Simulation summary

Crystal, Symmetry, Theory, Result
NbPdSi, P2_1/m, r²SCAN, n(Nb 4d) per atom summed over filled states 4.3; occupied Nb 4d band centre relative to EF -2.58 eV; n(Pd 4d) per atom summed over filled states 9.2; occupied Pd 4d band centre relative to EF -4.46 eV; n(Si 3p) per atom summed over filled states 2.9; occupied Si 3p band centre relative to EF -4.05 eV
KCdFeCl5, C2/c, r2SCAN+U+rVV10, VB1–VB2 splitting in the spin channel of the VBM 0.00 eV
RbPH2Cl8, P-1, r2SCAN+rVV10, mean Bader atomic volume of rubidium 27.3 Å³; mean Bader atomic volume of phosphorus 7.0 Å³; mean Bader atomic volume of hydrogen 3.7 Å³; mean Bader atomic volume of chlorine 28.9 Å³
InW3Te3, P6_3/m, r2SCAN+rVV10, atomic volume 25.6 Å³/atom
orthorhombic SRO, -, r²SCAN, orbital-resolved DOS at EF for Sr 4d (eV⁻¹ per Sr atom) 0.023; orbital-resolved DOS at EF for Ru 4d (eV⁻¹ per Ru atom) 0.79; orbital-resolved DOS at EF for O 2p (eV⁻¹ per O atom) 0.12
Y2PtSe, R-3m, r²SCAN, wavelength at the reflectance minimum 470 nm; reflectance R(λ_dip) 20 %
C7H15NO5, P21, r2SCAN+rVV10, mean atoms-in-molecules (AIM) charge on C 0.48 e; mean atoms-in-molecules (AIM) charge on H 0.27 e; mean atoms-in-molecules (AIM) charge on O -1.25 e; mean atoms-in-molecules (AIM) charge on N -1.12 e
C8H2Mn2O6, R-3, r2SCAN+rVV10, C11 32.6 GPa; C12 29.4 GPa; C13 13.4 GPa; C33 30.6 GPa; C44 15.4 GPa; C14 3.1 GPa
C14 Laves phase ThMn2, -, r²SCAN, spectral extent of optical hyperbolicity 0.00 eV; average interband dielectric loss factor ε″ over the 800–2500 nm band 58
Y2ScN3, Immm, r2SCAN shifted to the HSE06 gap, refractive index n (λ → ∞) 2.91; high-frequency dielectric constant 8.48; real refractive index (589 nm) 3.17; double refraction at long wavelengths 0.028; Δn at 589 nm 0.098; photon energy at which the direct absorption coefficient reaches 1 μm⁻¹ 1.56 eV
RbAsBrF3, P-1, HSE06, calculated energy gap 5.18 eV
Ga2Sn2S5, Pna2_1, r²SCAN, formation energy per atom -0.69 eV/atom